Calculated properties

TlSe-type InGaTe2 [I4/mcm], (100) surface, 8.3 Å film by r2SCAN+rVV10 -> electron affinity (EA) 4.74 eV
hexagonal LuCo3B2 (lutetium cobalt boride) [P6/mmm] by DFT (PBEsol) -> N(E) within ~0.4 eV of EF 0.638 states/eV per atom
AuAg [Imma], (001) surface, 10.1 Å film by r2SCAN meta-GGA (remark: doubtful) -> N(E) within ~0.2 eV of EF 0.240 states/eV per atom
orthorhombic HgZn3STe3 [Amm2] by DFT (PBEsol) -> ΔEf -0.38 eV atom⁻¹
monoclinic BaPdO3 (barium palladium oxide) [C2/m] by DFT (PBEsol) -> Voigt–Reuss–Hill shear modulus 31.33 GPa, E_VRH 83.53 GPa, Voigt-Reuss-Hill Poisson ratio ν_VRH 0.333, polycrystalline longitudinal sound velocity 4.342 km/s, transverse elastic wave velocity in the polycrystal 2.173 km/s, θD from the mean sound velocity 296.9 K
rhombohedral Hf3NbN4 (hafnium niobium nitride) [R-3m], Ta-for-Nb substitution, 1 in 4 by DFT (PBEsol) -> N(E) within ~0.4 eV of EF 0.327 states/eV per atom
trigonal PtSSe [P-3m1], free-standing 2D crystal, 2 layers by HSE06+D3(BJ) -> calculated lowest direct bandgap 1.685 eV
BaSr2Mn2Si4O14 [C2], neutral Si vacancy (site 2 of 2), 46-atom cell, from the pure elements by HSE06 hybrid DFT (remark: doubtful) -> formation energy E_f 12.59 eV
tetragonal La4AlIn3O4 (lanthanum aluminum indium oxide) [I4mm] by MACE-MPA-0 (machine-learned potential) -> bulk elastic modulus 51 GPa
trigonal ZrPt2S2Te4 [P3m1], neutral Te-on-Zr antisite, 36-atom cell, from the pure elements by r2SCAN+rVV10 -> formation energy E_f 4.27 eV
monoclinic IrCu intermetallic [C2/m], (100) surface, 10.7 Å film by PET-OMat-S (machine-learned potential) -> surface energy per unit area 1.71 J/m²
tetragonal La2Au2Al intermetallic [P4/mbm], neutral missing Au atom, 30-atom cell, from the pure elements by vdW-DF3-opt2 (remark: doubtful: it includes the strain energy of another functional's geometry) -> formation energy E_f 1.81 eV
monoclinic Ca3Ag2Al9 intermetallic [C2/m] by r2SCAN meta-GGA -> N(E) within ~0.4 eV of EF 0.238 states/eV per atom
tetragonal Ca2Pt4CuGe3 (calcium platinum copper germanide) [P-4m2], neutral missing Pt atom (site 3 of 3), 30-atom cell, from the pure elements by BEEF-vdW (remark: doubtful: it includes the strain energy of another functional's geometry) -> formation energy E_f 0.88 eV
triclinic Ba2LaRuO6 (barium lanthanum ruthenium oxide) [P-1] by r2SCAN meta-GGA (remark: not the ground state) -> calculated max. energy gap near EF 0.983 eV, calculated E_gap (HOMO-LUMO) 0.983 eV
tetragonal MgPt6Ga intermetallic [P4/mmm], Cu-for-Pt substitution (next to 4 Mg and 8 Pt), 1 in 24 by vdW-DF3-opt1 -> N(E) within ~0.4 eV of EF 0.662 states/eV per atom